DFT results

TM run on (100)-oriented Mg3Ge2 surface (space group P43212), 5.3 Å thick film (remark: doubtful) finished: density of states N(E) averaged over approximately EF ± 0.2 eV = 0.286 states/eV per atom
HSE06 hybrid DFT run on (11-20)-oriented Ti2SnN surface (space group R3m), 7.7 Å thick film finished: density of states N(E) averaged over approximately EF ± 0.2 eV = 0.364 states/eV per atom
DFT-LDA run on (100)-oriented Hf6CN5 surface (space group C2/m), 20.3 Å thick film finished: density of states N(E) averaged over approximately EF ± 0.2 eV = 0.265 states/eV per atom
r2SCAN meta-GGA run on NpCuPO (space group P4/nmm), (100) surface, 3.7 Å film finished: density of states N(E) averaged over approximately EF ± 0.2 eV = 0.454 states/eV per atom, near-EF spin polarization = 49.02 %, largest local magnetic moment (spin contribution) = 3.026 μB
HISS run on HfN (space group P63/mmc), (10-10) surface, 10.8 Å film finished: density of states N(E) averaged over approximately EF ± 0.2 eV = 0.299 states/eV per atom
DFT (PBEsol) run on RuAl8 (space group I4/mmm) finished: density of states N(E) averaged over approximately EF ± 0.2 eV = 0.431 states/eV per atom
r2SCAN meta-GGA run on (11-20)-oriented TaWCN surface (space group P-6m2), 5.8 Å thick film finished: density of states N(E) averaged over approximately EF ± 0.2 eV = 0.545 states/eV per atom
r2SCAN meta-GGA run on (010)-oriented V9W surface (space group P21/m), 4.2 Å thick film finished: density of states N(E) averaged over approximately EF ± 0.2 eV = 1.577 states/eV per atom
DFT (PBEsol) run on (11-20)-oriented Zr2W2C3 surface (space group R-3m), 7.8 Å thick film (remark: doubtful: the cells may differ in a second way, such as a distortion that only some of them made, so their differences needn't come from the stated change) finished: density of states N(E) averaged over approximately EF ± 0.2 eV = 0.285 states/eV per atom
DFT-LDA run on (101)-oriented ordered Ba2.5Ca0.5Mg2 surface (space group P4/mmm), 12.6 Å thick film (remark: doubtful) finished: density of states N(E) averaged over approximately EF ± 0.2 eV = 0.983 states/eV per atom
r2SCAN meta-GGA run on (10-10)-oriented V6Au surface (space group R-3), 6.4 Å thick film finished: density of states N(E) averaged over approximately EF ± 0.2 eV = 1.171 states/eV per atom
HSE06 hybrid DFT run on (10-10)-oriented Y3Au2Ag3 surface (space group P-62m), 6.4 Å thick film finished: density of states N(E) averaged over approximately EF ± 0.2 eV = 0.534 states/eV per atom
HISS run on (101)-oriented V4MoMn5 surface (space group P4/mmm), 11.2 Å thick film finished: density of states N(E) averaged over approximately EF ± 0.2 eV = 0.314 states/eV per atom
HSE06 hybrid DFT run on (110)-oriented Sc2CoGa surface (space group Fm-3m), 6.8 Å thick film (remark: not the ground state) finished: density of states N(E) averaged over approximately EF ± 0.2 eV = 0.402 states/eV per atom, near-EF spin polarization = 25.83 %, largest local magnetic moment (spin contribution) = 1.873 μB
HSE12s run on Ti2Si (space group I4/mcm) finished: density of states N(E) averaged over approximately EF ± 0.2 eV = 0.355 states/eV per atom
r2SCAN meta-GGA run on Ti3Cu2Al4 (space group C2/m) finished: density of states N(E) averaged over approximately EF ± 0.2 eV = 0.550 states/eV per atom
r2SCAN+rVV10 run on (11-20)-oriented Ni2SnSb surface (space group P-6m2), 5.9 Å thick film finished: density of states N(E) averaged over approximately EF ± 0.2 eV = 0.495 states/eV per atom
r2SCAN meta-GGA run on ScZrZn3, (010) slab, thickness: approx. 13 Å, indexing: ordered cell, substitution: Mg for outermost Sc finished: density of states N(E) averaged over approximately EF ± 0.2 eV = 0.577 states/eV per atom
TM run on (10-10)-oriented Ba2Ag surface (space group P-3m1), 4.1 Å thick film finished: density of states N(E) averaged over approximately EF ± 0.2 eV = 2.003 states/eV per atom
HSE06 hybrid DFT run on Nb5Mo4Co (space group P4/mmm) finished: density of states N(E) averaged over approximately EF ± 0.2 eV = 0.519 states/eV per atom
SCAN+rVV10 run on TaIr2 (space group Cmmm) finished: density of states N(E) averaged over approximately EF ± 0.2 eV = 0.415 states/eV per atom
HSE06 hybrid DFT run on (100)-oriented Mg2Zn2Al surface (space group P4/mbm), 13.2 Å thick film finished: density of states N(E) averaged over approximately EF ± 0.2 eV = 0.363 states/eV per atom
HSE06 hybrid DFT run on CoNi3 (space group R-3m) finished: density of states N(E) averaged over approximately EF ± 0.2 eV = 0.490 states/eV per atom, near-EF spin polarization = -58.85 %, largest local magnetic moment (spin contribution) = 2.132 μB [measured: CoNi3 (Fm-3m): ordered moment 1.9 μB (for Co, neutron diffraction)]
rev-vdW-DF2 run on YCo2Si2 (space group I4/mmm) finished: density of states N(E) averaged over approximately EF ± 0.2 eV = 0.584 states/eV per atom
WC run on DyNiIn2 (space group Cmcm) finished: density of states N(E) averaged over approximately EF ± 0.2 eV = 4.678 states/eV per atom, near-EF spin polarization = -89.63 %, largest local magnetic moment (spin contribution) = 4.702 μB
vdW-DF3-opt1 run on Ca2Pd2Au3 (space group C2/m) finished: density of states N(E) averaged over approximately EF ± 0.2 eV = 0.342 states/eV per atom
optB88-vdW run on Mg2LaZn4 (space group I4/mmm) (remark: doubtful) finished: density of states N(E) averaged over approximately EF ± 0.2 eV = 0.419 states/eV per atom
HSE06 hybrid DFT run on PdAuSnSb, (11-20) slab, ca. 8 Å thick finished: density of states N(E) averaged over approximately EF ± 0.2 eV = 0.347 states/eV per atom
DFT (PBEsol) run on (11-20)-oriented Ti3AgS6 surface (space group R-3), 11.7 Å thick film finished: density of states N(E) averaged over approximately EF ± 0.2 eV = 0.343 states/eV per atom
HSE06 hybrid DFT run on (001)-oriented LaRh4Sn6 surface (space group I-42m), 9.6 Å thick film finished: density of states N(E) averaged over approximately EF ± 0.2 eV = 0.374 states/eV per atom
EV93 run on (10-10)-oriented AuBi2Sb surface (space group R-3m), 3.7 Å thick film (remark: doubtful) finished: density of states N(E) averaged over approximately EF ± 0.2 eV = 0.453 states/eV per atom
r2SCAN meta-GGA run on (100)-oriented YFeIrSi2 surface (space group I-4m2), 6.0 Å thick film finished: density of states N(E) averaged over approximately EF ± 0.2 eV = 0.540 states/eV per atom, largest local magnetic moment (spin contribution) = 2.582 μB